Relaxed structures from a DFT study of the aqueous cleavage of the Sn-O bond of Sn(OH)3-OSn(OH)3 (a cluster model of SnO2) by water; 6 further explicit waters, hydrolysis

They can include metastable forms and fragments. Learned potentials proposed many of the starting structures.

The reactants' complex (20 H, 14 O and 2 Sn atoms, singlet), relaxed in B3LYP-D4 in a continuum of water:
36
pbc="F F F"
O -0.005 -2.013 2.955
Sn -0.944 -1.976 1.189
O -1.701 -3.851 1.348
O -2.769 -1.196 0.889
O -0.31 0.041 0.907
Sn -0.517 1.384 -0.701
O -0.463 2.611 -2.308
O -0.447 2.903 0.663
O -2.508 0.988 -0.816
O 1.695 1.375 -0.714
O 1.991 0.155 2.366
O -0.124 -0.331 -2.052
O -2.591 -0.446 -3.107
O 2.629 -1.041 -0.111
O 2.073 2.818 1.554
O 0.259 -2.356 -0.416
H 0.643 -1.288 3.025
H -1.017 -4.482 1.623
H -3.444 -1.888 0.802
H -0.983 2.241 -3.038
H -0.684 3.745 0.244
H -2.731 0.253 -0.198
H 0.518 0.196 1.433
H 2.088 0.464 -0.561
H 2.467 -0.285 1.632
H 2.174 1.112 2.249
H 0.041 -1.177 -1.537
H -0.948 -0.487 -2.593
H -2.756 0.098 -3.892
H -2.757 0.15 -2.327
H 1.856 -1.644 -0.25
H 2.041 1.938 0.027
H 2.535 3.662 1.666
H 1.119 3.031 1.36
H 3.375 -1.431 -0.589
H 0.196 -3.276 -0.722

The products' complex (20 H, 14 O and 2 Sn atoms, singlet), relaxed in B3LYP-D4 in a continuum of water:
36
pbc="F F F"
O 1.677 -0.003 0.793
Sn 1.215 -1.718 1.969
O 0.605 -3.314 3.065
O 1.571 -0.536 3.576
O -0.864 -1.044 1.893
Sn -1.223 0.338 -1.722
O -0.97 2.31 -2.256
O -0.847 -0.255 -3.937
O 0.826 0.171 -1.603
O -1.203 -1.696 -1.369
O 0.054 3.798 -0.277
O -1.562 0.739 0.279
O 1.079 2.356 1.771
O -3.172 0.208 -2.295
O 3.09 -2.36 1.524
O 0.554 -2.662 0.124
H 1.429 0.884 1.206
H 0.234 -4.004 2.494
H 1.48 -1.044 4.397
H -1.798 2.697 -2.579
H 0.057 -0.075 -4.247
H 1.26 0.951 -1.983
H -1.197 -0.785 2.768
H 1.299 -2.889 -0.457
H -0.316 3.259 -1.031
H 0.715 4.382 -0.678
H -1.18 1.59 0.545
H 1.332 0.029 -0.177
H 0.384 2.315 2.445
H 0.697 2.894 1.027
H -1.129 -0.278 1.222
H -2.084 -2.039 -1.155
H 3.236 -3.238 1.91
H -3.615 1.065 -2.193
H -1.437 0.19 -4.569
H -0.195 -2.235 -0.482

The reactants' complex (20 H, 14 O and 2 Sn atoms, singlet), relaxed in B3LYP-D4 in a continuum of water:
36
pbc="F F F"
O 1.461 -1.523 1.979
Sn 0.394 -1.794 0.242
O 0.185 -3.779 0.612
O -0.848 -1.977 -1.403
O 0.42 0.318 -0.033
Sn 0.452 1.625 -1.683
O -1.387 2.356 -1.159
O 1.674 2.931 -0.728
O -0.681 0.114 -2.743
O 2.155 0.349 -2.306
O -0.341 -0.711 3.737
O 0.57 2.575 -3.468
O -1.488 -1.4 1.375
O -0.474 1.632 2.195
O -2.678 0.848 0.602
O 2.048 -1.818 -0.994
H 2.116 -0.817 1.864
H 0.736 -4.038 1.367
H -1.762 -2.187 -1.158
H -1.305 3.237 -0.762
H 1.873 2.621 0.169
H -0.312 -0.097 -3.616
H 0.142 0.802 0.792
H 2.172 -0.558 -1.802
H 0.458 -1.062 3.25
H -0.339 -1.109 4.621
H 1.409 3.054 -3.547
H -2.25 1.402 -0.115
H -1.973 -0.586 1.044
H -1.283 -1.217 2.328
H -0.409 0.949 2.896
H 3.014 0.776 -2.151
H -0.794 -0.792 -2.218
H -3.637 0.938 0.497
H -1.394 1.548 1.876
H 2.074 -2.608 -1.556
